* Ca2AgAuAs2 [P-6m2], (11-20) surface, 6.6 Å film: MS0 electron affinity 4.23 eV
* Ag3CuAl2(110) surface [P4mm, tetragonal], 10.7 Å thick: r2SCAN mean distance to the nearest neighbour 2.628 Å, distance between the film's outermost nuclei 8.583 Å, shortest distance between two atoms 2.424 Å
* Sc4HfPd5(110) surface [P4/mmm, tetragonal], 9.2 Å thick: r2SCAN mean distance to the nearest neighbour 2.727 Å, distance between the film's outermost nuclei 7.149 Å, shortest distance between two atoms 2.659 Å
* InAlSe3 [R3m], sheet, 1 layer: PET-OMAD-S+D3(BJ) (machine-learned potential) cleavage energy 0.59 J/m2
* BaTiO3 [C2221, orthorhombic]: HSE06 calculated widest gap near the Fermi level 3.690 eV, calculated gap between filled and empty levels 3.690 eV; vs experimental value: BaTiO3 (P4mm): band gap 3.15 eV
* orthorhombic LaGaO3 [Pnma, orthorhombic], C replacing O (site 1 of 2), substitution level 1/24: HSE06 calculated widest gap near the Fermi level 2.426 eV, calculated gap between filled and empty levels 2.426 eV, net spin moment of the cell 2 μB; vs experimental value: undoped LaGaO3 (orthorhombic perovskite, Pnma): band gap 4.4 eV
* KNa2ScBr6 [R3, rhombohedral], Zr replacing Sc, substitution level 1/4: HISS calculated widest gap near the Fermi level 2.994 eV, calculated gap between filled and empty levels 2.431 eV, net spin moment of the cell 1 μB, largest spin moment on one atom 0.727 μB
* Mg7BiTe8 [Cm, monoclinic], near pair: PBEsol (remark: doubtful: the cell's symmetry or starting geometry may have kept it from a lower structure) interaction energy of the pair (negative for attraction) -1.362 eV
* BaSiSe3 [C2/m]: vdW-DF3-opt1 (remark: doubtful: it includes the strain energy of another functional's geometry) formation energy -1.14 eV/atom
* TaMo3W4B4 [Amm2, orthorhombic]: r2SCAN+SOC (remark: doubtful: it includes the strain energy of another functional's geometry) formation energy -0.35 eV/atom
* WPt2Cu [P4/mmm, tetragonal], neutral antisite Cu on the Pt sublattice, 32-site supercell: r2SCAN density of states within about 0.4 eV of the Fermi level 0.448 states/eV per atom
* Hf2GaC [R-3m], neutral Ga vacancy, 28-atom cell: HISS density of states within about 0.4 eV of the Fermi level 0.271 states/eV per atom